Calculated properties

We ran LAK on r²SCAN geometries on an O atom (bonded to 1 In, 2 Ga and 1 Zn; 2.69 Å from the defect) at an O vacancy holding two H (charge 0; as two H on metals; the missing O was bonded to 2 In and 1 Ga; nearest metals In at 2.0 Å, Ga at 2.0 Å, In at 2.9 Å, Ga at 3.6 Å and Ga at 3.9 Å) in InGaZnO4 in the amorphous phase (remark: such values missed their lab check; a learned potential made the glass; includes a lasting rearrangement of the glass) and found that its quadrupole coupling C_Q of ¹⁷O is -4.18 MHz.